Simulation summary

Sc$_2$Tc$_3$Ru(0001) surface (#194); r²SCAN; surface energy σ: 2.36 J/m²